Formula; Symmetry; System; Method; Remark; Result
Th substituting for Ir at the Σ9 (221)[1-10] symmetric tilt grain boundary in fcc Ir; -; one Th atom per 0.45 nm² of GB area, tension normal to the GB at 0 K, lateral lattice parameters fixed, 76-site bicrystal, minimum width 5.4 Å, GB spacing 13 Å; r2SCAN; "not checked against measurements; a rearranged structure's, as it gave way in part first, so it may depend much on the loading steps; usually a few % past an instability"; ideal strength in tension, taken as the highest normal stress 21.4 GPa
RhF5 adsorbed on a MnP-type RhSi(011) slab (axes b < a < c), Si-terminated and precovered with 7.6 F per nm²; -; surface cell area 1.58 nm²; rev-vdW-DF2; "the surface itself rearranges; the layer rearranges into a higher form than its reference, and a lower one may exist; an adsorbed state may be short-lived; the search may have missed a lower arrangement of the layer"; "d(Rh_ads–Si_surf), shortest 2.67 angstrom; nearest-neighbor distance from adsorbate Rh to surface Rh 2.70 angstrom; d(F_ads–Rh_surf), shortest 2.25 angstrom; d(F_ads–Si_surf), shortest 1.68 angstrom; longest intra-adsorbate Rh-F bond length 2.21 angstrom"
reaction Ni(Me-amd)2(g) + 11 AlH(CH3)2(g) → NiAl3(s) + 2 Al(Me-amd)(CH3)2(g) + 6 Al(CH3)3(g) + 11/2 H2(g); -; Me-amd: N,N'-dimethylacetamidinate; ωB97M-V with measured sublimation enthalpies and rev-vdW-DF2's formation energy of the solid; this method missed its lab check; ΔH_rxn(298 K) -10.51 eV
short-circuited Ru(0001)/wurtzite Al0.67Sc0.33N(0001)/Ru(0001) capacitor; -; 8 cation planes thick, ordered alloy with zigzag chains of the rarer cation, hcp Ru strained to fit the film, abrupt single-domain model, with 1/3 N removed for each outermost cation at its top interface, polarized away from the top interface; RPBE on r2SCAN+rVV10 geometries; not checked against measurements; out-of-plane electric field E_film (negative if opposed to the polarization P) 2.3 MV/cm
GeH2(SiH3)–SiH3 + H2O (aqueous Ge–Si cleavage assisted by NH3, SiGe cluster model); -; 3 extra explicit H2O, [etchant] = 1 M, direct route, no adduct; LC-ωPBE-D3(BJ)/SMD//B3LYP-D4; "this method missed its lab check; the change with temperature is unreliable; ωB97M-V's barriers for Ge and SiGe are far above those from measured etch rates"; common logarithm of the transition-state theory (TST) rate per bond per second in 1 molar etchant at 80 °C -12.2
HfSiO4; I4_1/amd; Pt interstitial defect (Pt_i), at the global minimum of its migration energy profile; r2SCAN; not checked against measurements; "lowest principal elastic dipole moment at charge +2 and EF = Ev (positive sign: defect expands the lattice) 9.5 eV; P2 (principal elastic dipole components ordered P1 ≤ P2 ≤ P3, positive = expansive), q = +2, EF = E_VBM 19.5 eV; maximum principal elastic dipole, charge +2, EF − E_VBM = 0 (positive for expansion) 25.2 eV"
amorphous Al2O3 with 7.2 OH per nm²; -; "C atom (bonded to 3 H and O; C-O 1.47 Å; one of 2 alike) of intact adsorbed SiPh(OMe)3, coverage 0.45 per nm²"; HSE06 ΔSCF on r2SCAN+rVV10 geometries; "not checked against measurements; one small patch, and a learned potential made the glass; the surface is metastable, as it has a lower form"; core-level C 1s binding-energy shift relative to C bonded to 3 H and O in gaseous SiPh(OMe)3 0.01 eV
a Ge vacancy near the interface of SiO2 on Si0.75Ge0.25(001) strained to Si; -; 2.1 Å into the Si0.75Ge0.25 from interface 1, at a site bonded to 1 Ge + 3 Si; HSE06; "one site in one model; the defect moves or rebonds away from this site; includes a wider rearrangement of the stack; its rebonding leaves an atom further out short of a bond; this method missed its lab check"; "ε(0/-1) − E_VBM, Si0.75Ge0.25 0.45 eV; distance below the Si0.75Ge0.25 CBM of the Fermi level at which charge states 0 and -1 have equal formation energy 0.46 eV; conduction band minimum of amorphous SiO2 minus the (0/-1) charge transition level 3.28 eV"
Si–O bond cleavage in Si(OH)3-OSi(OH)3 (a cluster model of SiO2) by H3PO4 in aqueous solution; -; 2 extra explicit H2O, [etchant] = 1 M, associative pathway; ωB97M-V/SMD//B3LYP-D4; this method missed its lab check; electronic energy of the product complex relative to the isolated reactants -50.9 kJ mol⁻¹
a free-standing (10-10) film of 8 cation layers cut from hexagonal (P-3m1) La2O3; -; indexed on a 3.9 × 3.9 × 6.1 Å cell, bare; r2SCAN on r2SCAN+rVV10 geometries; not checked against measurements; "surface energy (mean of both faces) 1.4 J m-2; energy referenced to the hexagonal bulk (P-3m1) 267.1 meV per cation; abs. face-to-face vacuum-level offset 0.04 eV"
isolated ZnO(0001) slab of 6 cation planes built from the P6_3mc wurtzite phase; -; 2×2 surface unit cell (36 Å²) with 4 each of OH⁻ and H⁺ adsorbed on the positive and negative sides, respectively; LDA on r2SCAN+rVV10 geometries; "not checked against measurements; unsure, as the film's gap is nearly or fully closed in r2SCAN+rVV10; without spin, though a triplet is lower in r2SCAN+rVV10; some molecules are loosely bound and turn easily; sensitive to the arrangement of H"; vacuum level of the positively polarized surface relative to the negatively polarized surface -0.18 eV
IrH(PF3)4 + HCl → IrCl(PF3)4 + H2 (gas-phase protonolysis); -; -; transition-state theory with Eckart tunneling on ωB97M-V//ωB97X-D3(BJ); "this method missed its lab check on rates; a lower saddle may exist"; "log10(k∞/cm³ molecule⁻¹ s⁻¹) at 100 °C -38.9; log10(k∞/cm³ molecule⁻¹ s⁻¹) at 200 °C -33.4; log10(k∞/cm³ molecule⁻¹ s⁻¹) at 300 °C -29.8; log10(k∞/cm³ molecule⁻¹ s⁻¹) at 400 °C -27.2"
amorphous In-Zn oxide (In:Zn = 1:1); -; "H atom (neighbours Zn at 1.70 Å (which has 4 O), Zn at 1.83 Å (4 O); nearest O at 2.60 and 2.76 Å) at interstitial H (charge -1; as H on metal; nearest metals Zn at 1.7 Å, Zn at 1.8 Å, Zn at 2.8 Å, Zn at 3.1 Å and In at 3.5 Å)"; HSE06 on r2SCAN geometries; "such values missed their lab check, which had only other elements; a learned potential made the glass; usually not the lowest form at this charge"; "²H C_Q 0.036 MHz; electric-field-gradient (EFG) asymmetry η 0.89"
model 2 of the SiO2/Si(001) interface; -; Si dangling bond (backed by three Si, a model of the Pb1 centre) near the interface, 1.1 Å into the Si from interface 2, total charge 0, reaction: Si• + HF → Si-F + H; HSE06 + transition-state theory with a kT/h prefactor; "one path at one site in one model; the released atom ends up bonded, not free; an end point may not be fully relaxed; the products have a lower arrangement; not checked against measurements"; "decadic logarithm of the ZPVE-corrected rate constant of the reverse reaction in s⁻¹ at 125 °C -4.0; decadic logarithm of the ZPVE-corrected rate constant of the reverse reaction in s⁻¹ at 400 °C 3.1"
Ni(iPr-dad)2 adsorbed on Ni/Si-terminated NiSi(111) precovered with 3.9 CH3 per nm²; -; 1.54 nm² cell, iPr-dad: 1,4-diisopropyl-1,4-diazabutadiene; optB88-vdW//rev-vdW-DF2; "the same calculation in rev-vdW-DF2 missed its lab check on clean surfaces; it binds differently on the clean surface"; E_ads − E_ads(clean surface), positive if weaker 0.82 eV
reaction AlH3(N(CH3)3)* → AlH3* + N(CH3)3* on Mo(110) precovered with 2.3 (Cp) per nm²; -; surface cell area 1.75 nm²; r2SCAN+rVV10//rev-vdW-DF2; "the same calculation in rev-vdW-DF2 missed its lab check on clean surfaces' barriers; it may split as it lands"; transition-state energy relative to the adsorbed reactant 1.12 eV
[Fe(C2H3O2)(OH)(H2O)4](aq); -; "octahedral, quintet, ligand bound by 1 carboxyl O; ligand, in any protonation state: acetate"; B3LYP-D4/C-PCM with no outer waters; -; harmonic wavenumber of the highest-frequency mode 3836 cm-1
hydroxylated monoclinic HfO2 (001) with a bridging OH density of 7.6 nm⁻²; -; reaction O-H* + SiH3(NiPr2) → O-SiH3* + HNiPr2 (first ligand exchange), 1.06 nm² supercell; r2SCAN+rVV10; -; "pre-reaction HOMO level of the slab relative to E_vac -7.11 eV; lowest unoccupied energy level of the starting slab with respect to vacuum -2.31 eV"
Si diffusion along the Σ7 (321)[-111] symmetric tilt grain boundary in fcc Rh; -; -; r2SCAN; this method missed its lab check; "relative energy of substitutional Si, referenced to the most stable Si state there 0.00 eV; energy of the Si_Rh–V_Rh pair relative to the most stable Si state there 0.81 eV; energy penalty for Si as an interstitial or interstitialcy relative to its most stable state there 0.30 eV"
Ru(0001), with a quarter layer of O in hcp hollows (2×2); -; "surface O atom (bonded to 3 Ru, and to Hf of the adsorbate; 0.3 Å above the adsorbate-free surface's top heavy atom) beside reacted Hf(MeCp)2Me(OMe) (split into C13H17HfO (on O) and CH3 (on Ru)), coverage 0.57 per nm²"; r2SCAN+rVV10; other products may be lower; "min. O-Ru bond distance 2.12 angstrom; distance from O to its farthest bonded Ru neighbor 2.17 angstrom; r(O_surf–Hf_ads) 2.12 angstrom"
a-InGaZnO (In:Ga:Zn = 1:3:2); -; "O atom (neighbours Ga at 1.80 Å (which has 5 O), Zn at 2.00 Å (5 O), In at 2.12 Å (5 O); 3.04 Å from the defect) at an O vacancy (charge +2; the missing O was bonded to 2 Ga and 1 Zn; nearest metals Ga at 1.9 Å, Zn at 2.1 Å, Ga at 2.6 Å, Ga at 3.2 Å and Zn at 3.3 Å)"; r2SCAN; "not checked against measurements; a learned potential made the glass; without the cell's charged background, about 0.2 eV higher per unit of positive charge; with the core hole its sign may differ"; "O 1s binding energy shift in the initial-state approximation, relative to the O mean in the pristine film -0.07 eV; ΔEB(O 1s, initial state) with respect to the same site in the defect-free cell -0.80 eV"
Ni(CH3N(CH2)CH2CH2N(CH3)CH3) adsorbed on Al-terminated Ni2Al3(10-11); -; -; optB88-vdW//rev-vdW-DF2; the same calculation in rev-vdW-DF2 missed its lab check; formation energy ΔEf with respect to solid nickel and gaseous CH4, NH3 and H2 3.74 eV
first intermediate in the aqueous cleavage of the Si-N bond of SiF2-NH in the ring SiF2NH(SiH2NH) (a cluster model of silicon nitride) by HF; -; "3 further explicit waters, etchant at 1 mol/L, associative path; at this point: adduct"; ωB97M-V/SMD//B3LYP-D4; -; "WBI of the Si–N bond to the leaving group 0.69; IAO net charge q(Si) of the central atom 1.91 e; net atomic charge of the leaving N from IAO population analysis -1.18 e"
beta-Ga2O3; C2/m; Ca on Ga's site, charge 0, spin 1/2, on the Ga site with 6 O at a mean 2.00 Å, about C1 symmetry, nucleus: Ga with 6 O at 1.93 to 2.08 Å, 3.51 Å from the atom with the most spin; HSE06; the isotropic part lacks core polarization; "Fermi contact term for ⁶⁹Ga -7.03 MHz; b(⁶⁹Ga) (axial hf term, A∥ = a + 2b) 0.42 MHz"